Q: What does r²SCAN give for NaNbN2 [Pna21]?
A: The bulk modulus K is 68 GPa.

Q: What does r²SCAN give for RuPdGa2 [Pmma]?
A: The net spin moment is 0.00 μB per atom.